{"compound": "Ba3NiO4", "space_group": "R-3c", "system": "Ti substituting for Ni, 1 in 4", "method": "DD-RSH-CAM", "remark": "doubtful", "calculated largest gap near E_F [eV]": 2.704}
{"compound": "Sc4Ga3Si", "space_group": "Pmm2", "system": "neutral V(Sc) (next to 3 Ga and 4 Si), pure-element reservoirs, 32-atom supercell", "method": "r2SCAN+SOC", "formation energy E_f [eV]": 3.49}
{"compound": "(0001)-oriented IrPd3As8 surface", "space_group": "R-3", "system": "6.9 Å thick film", "method": "HSE06", "remark": "doubtful: it includes the strain energy of another functional's geometry", "γ_surf [J m⁻²]": 1.41}
{"compound": "KRbCd2F6", "space_group": "Fm-3m", "method": "AM05", "Hill-averaged shear modulus G_H [GPa]": 22.40, "Young's modulus E in the Hill approximation [GPa]": 59.47, "Poisson's ratio (Hill)": 0.328, "polycrystalline P-wave velocity [km/s]": 4.456, "aggregate shear-wave velocity V_S [km/s]": 2.256, "θ_D^el [K]": 290.1}
{"compound": "(10-10)-oriented AuNiBi2 surface", "space_group": "P-3m1", "system": "3.8 Å thick film", "method": "HSE06", "remark": "doubtful", "vacuum work function [eV]": 4.28}
{"compound": "ZrMoSi", "space_group": "Pnma", "method": "BLYP", "remark": "doubtful: it includes the strain energy of another functional's geometry", "enthalpy of formation [eV per atom]": -0.55}
{"compound": "IrAl3", "space_group": "P6_3/mmc", "system": "Ta(Ir), 5.56% Ta doping", "method": "PBEsol", "N(E) within ~0.4 eV of E_F [states/eV per atom]": 0.220}
{"compound": "Co3Ag2Al", "space_group": "C2/m", "method": "SevenNet-0 (machine-learned potential)", "enthalpy of formation [eV per atom]": 0.10}
{"compound": "Ti3Pt2Zn", "space_group": "Pmma", "system": "Zr(Ti) (next to 4 Pt, 4 Ti and 4 Zn), 1-in-12 replacement", "method": "PET-OMat-S (machine-learned potential)", "ΔE_sub [eV]": 0.23}
{"compound": "Ca2SiO4", "space_group": "C2/c", "system": "(001) surface, 14.9 Å film", "method": "MVS", "E_vac − E_CBM [eV]": 1.77}
{"compound": "ZrCuGaGe", "space_group": "P4/nmm", "system": "Zn(Cu), 1-in-8 replacement", "method": "r2SCAN+SOC", "N(E) within ~0.4 eV of E_F [states/eV per atom]": 0.461}
{"compound": "(010)-oriented AgIn2SbTe2 surface", "space_group": "Cmc2_1", "system": "11.8 Å thick film", "method": "HSE06", "E_vac − E_CBM [eV]": 3.88}